Calculated properties

Compound & Case & Theory & Remark & Result \\
\hline
Rh(hfac)(CO)$_2$* → Rh(hfac)(CO)* + CO* step on a rhodium(111) surface precovered with 7.6 oxygen atoms per nm² & 1.57 nm² cell, hfac: hexafluoroacetylacetonate & r2SCAN+rVV10//rev-vdW-DF2 & the same calculation in rev-vdW-DF2 missed its lab check on clean surfaces' barriers; the layer has a lower arrangement that the search missed; the layer rearranges into a higher form than its reference, and a lower one may exist; the search may have missed a lower arrangement of the layer; the slab's lower magnetic state isn't used & transition-state energy relative to the gas-phase reactant -2.01 eV; TS energy shift, covered minus clean surface, gas-referenced 1.81 eV \\
reaction IrCp(CO)2* → Ir(CO)2* + (Cp)* on Ir(100) & - & RPBE//rev-vdW-DF2 & it probably has a faster way to split & transition-state energy relative to the gas-phase reactant -1.89 eV \\